Calculated properties

HSE predicts that the (100) surface of Pd8Au3 in C2/m (8.5 Å film) has an electron work function of 5.07 eV.

rev-vdW-DF2 gives a (110) slab of Cu2RhMg3 in P4/mmm, tetragonal (t_film = 4.4 Å) an electron work function of 3.67 eV.

r²SCAN predicts that a (100) slab of rutile chromium(IV) oxide in P42/mnm, tetragonal (t_film = 4.4 Å) has an electron work function of 6.31 eV.

r²SCAN gives a (001) slab of rhenium ditelluride in Pa-3, cubic (t_film = 13.1 Å) an electron work function of 4.74 eV.